Computed values

formula & symmetry & system & theory & remark & result \\
\hline
HfO2 & No. 29 & point defect La_Hf, lowest formation energy configuration for each q & r²SCAN & not checked against measurements & lowest principal value of the elastic dipole (positive if it expands the crystal) (charge -1, Fermi level at the valence band top) 16.3 eV; middle principal value of the elastic dipole (positive if it expands the crystal) (charge -1, Fermi level at the valence band top) 19.3 eV; highest principal value of the elastic dipole (positive if it expands the crystal) (charge -1, Fermi level at the valence band top) 25.6 eV \\
O-deficient site (V_O) with 2 H added, close to the a-HfO2/a-InGaZn4O7 interface & - & in the amorphous InGaZn4O7, 0.6 Å away from interface 1 & TASK & one site in one model; shallow levels aren't counted; the passivant doesn't stay bonded at the defect; a nearby site is lower; a lower state of another sort isn't counted & stable charge with the Fermi level at the VBM of amorphous InGaZn4O7 4 e; stable charge with the Fermi level at the CBM of amorphous InGaZn4O7 2 e \\
AlN & - & point defect C_Al, charge +2, spin 1/2, about Cs symmetry, nucleus: Al with 4 N at 1.85 to 2.04 Å, 5.15 Å from the atom with the most spin, mean of 2 alike & PBEsol on HSE06 geometries & - & quadrupole coupling eQVzz/h of ²⁷Al 12.0 MHz; net spin on the atom (in its Voronoi cell) 0.000 electrons \\
hydroxylated rutile SnO2(110), with 4.7 terminal OH and 4.7 bridging OH per nm² & - & surface Sn atom (bonded to 6 O; 2.0 Å below the surface's top heavy atom; one of 12 alike) & HSE06 ΔSCF on r2SCAN+rVV10 geometries & its lab check passed, but had no case like this; its calibration, in a metal, may not carry over & core-level Sn 3d5/2 binding energy (from the vacuum level, calibrated to one measured line) 492.36 eV \\
bcc Mo(110) / Hf-terminated CuAl2-type Hf2Si(110) junction & - & lowest layer listed first, 10 and 3 surface cells matched, strain within 1%, close-packed rows parallel & RPBE & the same calculation in r2SCAN missed its lab check; an idealized interface; a lower structure may exist & work of adhesion (between the lower Mo and the upper Hf2Si) 3.77 J/m² \\
Si0.5Ge0.5(100)-(2×1), with one H on each dimer atom & - & etch step (*Si)2(*SiH)GeH + H2O(g) → (*Si)(*SiH)GeH(OH) + *SiH (H2O breaking the Ge-Si back bond), at a site where one Ge atom starts bonded to H at 1.54, Si at 2.40, Si at 2.41, Si at 2.44 Å, 1.22 nm² cell & ωB97M-V//r2SCAN+rVV10 & r2SCAN+rVV10 missed its lab check on barriers; one random arrangement of the alloy & activation barrier (from the adsorbed state) 2.02 eV; transition-state energy (relative to the separated reactants) 1.75 eV; reverse barrier 1.11 eV; overall barrier (largest rise from any state to a later one) 2.02 eV \\
methylated a-SiO2 (SiOCH model) with 2.8 Si-CH3 and 1.4 OH per nm² & - & reaction O-H* + MoO2Cl2 → O-MoO2Cl* + HCl at a full inhibitor layer of butylphosphonic acid (bound by BuPO3H2 + OH* → PC4H10O3* + H2O; 0.7 per nm²), 1.45 nm² supercell & optB88-vdW//r2SCAN+rVV10 & not checked against measurements; one patch of a glass that a learned potential made; the slab may have a lower form & reaction energy (from the separated reactants to the adsorbed products) 0.11 eV \\
a-In–Ga–Zn–O with cation ratio In:Ga:Zn = 3:1:2 & - & O atom (bonded to 2 Ga and 1 Zn; 3.98 Å from the defect) at an O vacancy (charge 0; the missing O was bonded to 1 In, 1 Ga and 2 Zn; nearest metals Ga at 1.7 Å, In at 1.9 Å, Zn at 2.4 Å, Zn at 2.9 Å and Zn at 2.9 Å) & r²SCAN & such values missed their lab check; a learned potential made the glass; includes a lasting rearrangement of the glass & quadrupole coupling C_Q of ¹⁷O 5.59 MHz; field-gradient asymmetry η 0.44 \\
the gas-phase dissociative ionization e⁻ + TiH2Cl → TiH2 + Cl⁺ + 2 e⁻ & - & - & CCSD(T)//ωB97X-D3(BJ) & not checked against measurements & thermochemical threshold energy at 0 K 17.74 eV \\
NH2/NH-terminated β-Si3N4(0001) with 6.0 NH2 nm⁻² and 6.0 NH nm⁻² & - & C atom (in C6H15O3Si; bonded to 3 H and C; one of 3 alike) of the adsorbed product of the step N-H* + Si(OEt)4 → N-Si(OEt)3* + EtOH, θ = 0.67 nm⁻² & HSE06 ΔSCF on r2SCAN+rVV10 geometries & its lab check passed, but had no case like this; the product may have lower forms & core-level C 1s binding energy (from the vacuum level of the adsorbate-free surface, calibrated to one measured line) 289.33 eV \\
clean Ru(0001) & - & reaction benzotriazole → C6H4N3* + H* (by N-H scission), 1.01 nm² slab cell, gas phase at 10 Pa & transition-state theory on r2SCAN+rVV10 & this method missed its lab check on sticking probabilities; with estimated vibrations & log10 of the net rate per site in s⁻¹, ignoring competing reactions (150 °C) 4.4; log10 of the net rate per site in s⁻¹, ignoring competing reactions (250 °C) 4.3; log10 of the net rate per site in s⁻¹, ignoring competing reactions (350 °C) 4.3; log10 of the net rate per site in s⁻¹, ignoring competing reactions (450 °C) 4.3 \\
a-In-Ga-O (cation ratio In:Ga = 1:5) & - & Ga atom (bonded to 5 O at 1.88 to 2.18 Å), non-defective cell, melt-quench realization 2 & r2SCAN with semicore states & such values missed their lab check; a learned potential made the glass & quadrupole coupling C_Q of ⁷¹Ga -8.8 MHz \\
L12 TaIr3 & Pm-3m & - & HSE & not checked against measurements & product ρλ of resistivity and mean free path (constant mean free path) 15.2 ×10⁻¹⁶ Ω m² \\
gaseous Zr(C16H20)(BH4)2 (C16H20 has SMILES CC(C)(c1ccc[cH-]1)C(C)(C)c1ccc[cH-]1) & - & from the crystal with space group P-1, 2 formula units per primitive cell & rev-vdW-DF2 & - & dipole moment 6.81 D; mean Zr-C bond length 2.517 Å; mean Zr-B bond length 2.563 Å \\
V_Si near the interface of 4H-SiC with SiO2 on both polar c-plane faces & - & distance from interface 1 3.2 Å, within 4H-SiC, (0001) Si-face in contact with SiO2 & HISS & one site in one model; a metastable level in HSE06; the defect moves or rebonds away from this site; the same calculation in HSE06 missed its lab check & transition level above valence band of 4H-SiC (+1/0) 2.73 eV; transition level above valence band of 4H-SiC (0/-1) 1.29 eV \\
zinc-blende CdS & F-43m & Ga on Cd's site & HSE & - & distance from the Ga atom to its nearest neighbour, S (charge +1) 2.33 Å; displacement of the Ga atom from the lattice site (charge +1) 0.01 Å \\
a-In-Zn-O (cation ratio In:Zn = 1:3) & - & O atom (neighbours In at 2.13 Å (which has 6 O), In at 2.15 Å (6 O), In at 2.16 Å (6 O), Zn at 2.28 Å (3 O); 3.62 Å from the defect) at an O vacancy (charge 0; the missing O was bonded to 1 In and 3 Zn; nearest metals Zn at 1.7 Å, Zn at 1.9 Å, In at 2.2 Å, Zn at 2.4 Å and Zn at 3.1 Å) & LAK on r2SCAN geometries & such values missed their lab check; a learned potential made the glass; it may ionize in a larger cell & quadrupole coupling C_Q of ¹⁷O 3.14 MHz; field-gradient asymmetry η 0.39 \\
AlMe2Cl adsorbed on GaN(10-10), with one F on each top Ga and one H on each top N & - & coverage 1.01 per nm², reacted: split into AlCH3FCl (with F from the surface, on F) and CH3 (on Ga), 1 Al-C bond opened & HSE06-D3//r2SCAN+rVV10 & not checked against measurements; counts from the monomer, though the vapour can be largely dimers; other products may be lower & reactive adsorption energy from the gas (negative if exothermic) -2.65 eV \\
amorphous InGaZnO4 quenched at 3 K/ps & - & O atom (bonded to 1 In, 1 Ga and 1 Zn; 3.20 Å from the defect) at interstitial H (charge -1; as H on metal; nearest metals In at 1.7 Å, Zn at 2.5 Å, Ga at 2.7 Å, Ga at 2.7 Å and Ga at 3.6 Å) & r²SCAN & not checked against measurements; a learned potential made the glass; usually not the lowest form at this charge; includes a lasting rearrangement of the glass; without the cell's charged background, about 0.2 eV higher per unit of positive charge; with the core hole its sign may differ & initial-state O 1s binding-energy shift (relative to its element's mean in the defect-free film) -0.50 eV; initial-state O 1s binding-energy shift (relative to the same atom without the defect) -0.23 eV \\
an O vacancy near the interface of amorphous HfO2 on amorphous InGaZnO4 & - & 1.4 Å into the amorphous InGaZnO4 from interface 1, at a site bonded to 1 Ga + 2 Zn & HSE & one site in one model; one charge is only metastable; the glass itself may hold the carrier; includes a wider rearrangement of the stack; the carrier is trapped on other atoms nearby; not converged with the cell's size; a lower structure may be missing; this method missed its lab check & transition level above valence band of amorphous HfO2 (+2/0) 2.67 eV; transition level below conduction band of amorphous HfO2 (+2/0) 2.89 eV \\
O⁻ + IrH⁺ ion-pair channel of gas-phase Ir(O)H under electron impact & - & - & r2SCAN-D4//ωB97X-D3(BJ) & not checked against measurements & thermochemical threshold energy at 0 K 12.48 eV \\
tetragonal polymorph of HfO2 (P42/nmc) with titanium replacing 6.25% of the host cations & - & unstressed, disorder represented by a single Hf30Ti2O64 quasirandom cell & r²SCAN & not checked against measurements & calculated band gap (counting any defect levels) 3.9 eV \\
clean W(110) & - & methoxo(methyl)bis(methylcyclopentadienyl)hafnium adsorbed on a full inhibitor layer of butanal (bound by butanal → C4H7O* + ½ H2; 4.0 per nm²), 1.48 nm² supercell & r2SCAN+rVV10 & not checked against measurements & molecular adsorption energy (negative if bound) -0.78 eV \\
hcp Co & - & point defect Sn_Co & RPBE & this method missed its lab check & lowest principal value of the elastic dipole (positive if it expands the crystal) 10.5 eV; middle principal value of the elastic dipole (positive if it expands the crystal) 10.5 eV; highest principal value of the elastic dipole (positive if it expands the crystal) 11.6 eV \\
the gas-phase ion-pair formation e⁻ + ZrCl3(OEt) → ZrCl3⁻ + OEt⁺ (rearranged) + e⁻ & - & - & B2GP-PLYP-D3(BJ)//ωB97X-D3(BJ) & not checked against measurements; a ground state's spin is unsure; spin-contaminated & thermochemical threshold energy at 0 K 10.12 eV \\
HCl* dissociation to Cl* and H* on the Al/Ir-terminated IrAl(110) surface & - & - & harmonic transition-state theory on rev-vdW-DF2 & this method missed its lab check on barriers; the saddle is mainly another motion than the bond's breaking & log10 of the forward rate constant in s⁻¹ (200 °C) 11.6; log10 of the forward rate constant in s⁻¹ (300 °C) 11.7; log10 of the forward rate constant in s⁻¹ (400 °C) 11.8; log10 of the backward rate constant in s⁻¹ (300 °C, per site at unit coverages) 0.3; log10 of the reaction probability per collision from the gas (300 °C) -0.3 \\
gas-phase abstraction Ru(dmpd)2 + H → Ru(CH3C(CH2)CHC(CH2)CH2)(dmpd) + H2 & - & dmpd: 2,4-dimethylpentadienyl & ωB97M-V//ωB97X-D3(BJ) & - & Eckart tunneling factor at the highest transition state (100 °C) 4; Eckart tunneling factor at the highest transition state (200 °C) 2.3; Eckart tunneling factor at the highest transition state (300 °C) 1.7; Eckart tunneling factor at the highest transition state (400 °C) 1.5 \\
removal of one hydrogen atom from an isolated AsH2(CF3) molecule to leave AsH(CF3) & - & - & ωB97M-V//ωB97X-D3(BJ) & not checked against measurements & bond dissociation energy at 0 K 3.11 eV \\
adsorbed SiClCH3 on the Si-terminated (011) facet of IrSi (axes chosen so that b < a < c) & - & - & rev-vdW-DF2 & this method missed its lab check; some starts fell apart, so it may be short-lived & formation energy (against CH4(g), SiH4(g), HCl(g) and H2(g)) -2.28 eV \\
gaseous SeCl(NMe2) & - & name: chloro(dimethylamido)selenium & ωB97M-V//ωB97X-D3(BJ) & - & change in the cation's energy on relaxing from the neutral's geometry -0.61 eV \\
C grain-boundary diffusion in fcc Rh along the Σ5 (210)[001] symmetric tilt boundary & - & - & RPBE & the same calculation in r2SCAN missed its lab check & activation energy including any defect formation (along [001]) 1.08 eV; activation energy including any defect formation (along [1-20]) 1.35 eV; activation energy in the easiest direction minus the bulk's -0.46 eV; activation energy in the easiest direction minus the bulk's, plus the segregation energy -1.34 eV \\
electron-attachment-induced fragmentation of vapor-phase SnF2Cl into SnFCl⁻ and neutral F & - & - & PBE0-D3(BJ)//ωB97X-D3(BJ) & not checked against measurements & thermochemical threshold energy at 0 K 1.34 eV \\